crystal, symmetry, functional, result
As3 Cu1 Hf2, #115, r2SCAN, partial DOS of Hf 5d states at E_F per eV and Hf atom 0.43; partial DOS of Cu 3d states at E_F per eV and Cu atom 0.14; partial DOS of As 4s states at E_F per eV and As atom 0.007; partial DOS of As 4p states at E_F per eV and As atom 0.22
Cr2 Pt8 W1, #71, r2SCAN, partial DOS of W 5d states at E_F per eV and W atom 0.58; partial DOS of Cr 3d states at E_F per eV and Cr atom 0.63; partial DOS of Pt 5d states at E_F per eV and Pt atom 0.42
Ni1 Rh4 Zn3, #47, r2SCAN, partial DOS of Ni 3d states at E_F per eV and Ni atom 0.85; partial DOS of Rh 4d states at E_F per eV and Rh atom 0.77; partial DOS of Zn 3d states at E_F per eV and Zn atom 0.022
Sc6MgZn5, Immm, r2SCAN, partial DOS of Sc 3d states at E_F per eV and Sc atom 1.22; partial DOS of Zn 3d states at E_F per eV and Zn atom 0.020
In2 Ir1 Zr1, #63, r2SCAN, partial DOS of Zr 4d states at E_F per eV and Zr atom 0.41; partial DOS of Ir 5d states at E_F per eV and Ir atom 0.15; partial DOS of In 5s states at E_F per eV and In atom 0.015; partial DOS of In 5p states at E_F per eV and In atom 0.12
Fe3 Mo1 Zr2, #166, r2SCAN, partial DOS of Zr 4d states at E_F per eV and Zr atom 0.86; partial DOS of Mo 4d states at E_F per eV and Mo atom 0.63; partial DOS of Fe 3d states at E_F per eV and Fe atom 0.49
Al2 Hf3 Nb1, #164, r2SCAN, partial DOS of Hf 5d states at E_F per eV and Hf atom 0.94; partial DOS of Nb 4d states at E_F per eV and Nb atom 1.25; partial DOS of Al 3p states at E_F per eV and Al atom 0.25
Ag7RhF12, R-3, r2SCAN, partial DOS of Ag 4d states at E_F per eV and Ag atom 0.49; partial DOS of Rh 4d states at E_F per eV and Rh atom 1.91; partial DOS of F 2p states at E_F per eV and F atom 0.21
Hf3 Ru4 Y1, #166, r2SCAN, partial DOS of Y 4d states at E_F per eV and Y atom 0.14; partial DOS of Hf 5d states at E_F per eV and Hf atom 0.17; partial DOS of Ru 4d states at E_F per eV and Ru atom 0.18
Ba1 Co2 Ge2, #139, r2SCAN, partial DOS of Ba 5d states at E_F per eV and Ba atom 0.16; partial DOS of Co 3d states at E_F per eV and Co atom 0.37; partial DOS of Ge 4s states at E_F per eV and Ge atom 0.032; partial DOS of Ge 4p states at E_F per eV and Ge atom 0.20
Ca3 Mg2 Pd4, #12, r2SCAN, partial DOS of Ca 3d states at E_F per eV and Ca atom 0.36; partial DOS of Pd 4d states at E_F per eV and Pd atom 0.15
Ir1 Y1 Zr1, #189, r2SCAN, partial DOS of Y 4d states at E_F per eV and Y atom 0.76; partial DOS of Zr 4d states at E_F per eV and Zr atom 1.08; partial DOS of Ir 5d states at E_F per eV and Ir atom 0.28
IrZnGa4, I4/mcm, r2SCAN, partial DOS of Ir 5d states at E_F per eV and Ir atom 0.41; partial DOS of Zn 3d states at E_F per eV and Zn atom 0.021; partial DOS of Ga 4s states at E_F per eV and Ga atom 0.092; partial DOS of Ga 4p states at E_F per eV and Ga atom 0.35
Zr6CrAl2, P-62m, r2SCAN, partial DOS of Zr 4d states at E_F per eV and Zr atom 0.91; partial DOS of Cr 3d states at E_F per eV and Cr atom 0.42; partial DOS of Al 3p states at E_F per eV and Al atom 0.36
Hf2 Y1 Zn9, #166, r2SCAN, partial DOS of Y 4d states at E_F per eV and Y atom 0.94; partial DOS of Hf 5d states at E_F per eV and Hf atom 1.32; partial DOS of Zn 3d states at E_F per eV and Zn atom 0.014
Ba2 Ga3 Sn4 Zn1, #115, r2SCAN, partial DOS of Ba 5d states at E_F per eV and Ba atom 0.15; partial DOS of Zn 3d states at E_F per eV and Zn atom 0.003; partial DOS of Ga 4s states at E_F per eV and Ga atom 0.070; partial DOS of Ga 4p states at E_F per eV and Ga atom 0.14; partial DOS of Sn 5s states at E_F per eV and Sn atom 0.040; partial DOS of Sn 5p states at E_F per eV and Sn atom 0.24
LiEuBO3, C2/m, r2SCAN, partial DOS of Eu 5d states at E_F per eV and Eu atom 0.004; partial DOS of Eu 4f states at E_F per eV and Eu atom 0.16; partial DOS of B 2p states at E_F per eV and B atom 0.00; partial DOS of O 2p states at E_F per eV and O atom 0.002
As1 Se2 Y3, #164, r2SCAN, partial DOS of Y 4d states at E_F per eV and Y atom 0.68; partial DOS of As 4s states at E_F per eV and As atom 0.004; partial DOS of As 4p states at E_F per eV and As atom 0.084; partial DOS of Se 4p states at E_F per eV and Se atom 0.075
Ba4 Mg1 Zn3, #123, r2SCAN, partial DOS of Ba 5d states at E_F per eV and Ba atom 0.92; partial DOS of Zn 3d states at E_F per eV and Zn atom 0.005
Ca2 Sn9 Sr1, #123, r2SCAN, partial DOS of Sr 4d states at E_F per eV and Sr atom 0.21; partial DOS of Ca 3d states at E_F per eV and Ca atom 0.19; partial DOS of Sn 5s states at E_F per eV and Sn atom 0.030; partial DOS of Sn 5p states at E_F per eV and Sn atom 0.24
Fe2Rh, P-3m1, r2SCAN, partial DOS of Fe 3d states at E_F per eV and Fe atom 0.19; partial DOS of Rh 4d states at E_F per eV and Rh atom 0.12
Ba1 Ca1 Ni1, #11, r2SCAN+rVV10, partial DOS of Ba 5d states at E_F per eV and Ba atom 0.60; partial DOS of Ca 3d states at E_F per eV and Ca atom 0.21; partial DOS of Ni 3d states at E_F per eV and Ni atom 0.51
Ir3 Pd1 Sn4 Sr2, #115, r2SCAN, partial DOS of Sr 4d states at E_F per eV and Sr atom 0.52; partial DOS of Ir 5d states at E_F per eV and Ir atom 0.77; partial DOS of Pd 4d states at E_F per eV and Pd atom 0.35; partial DOS of Sn 5s states at E_F per eV and Sn atom 0.063; partial DOS of Sn 5p states at E_F per eV and Sn atom 0.51
SrCu4P3, P4/mmm, r2SCAN, partial DOS of Sr 4d states at E_F per eV and Sr atom 0.13; partial DOS of Cu 3d states at E_F per eV and Cu atom 0.16; partial DOS of P 3p states at E_F per eV and P atom 0.40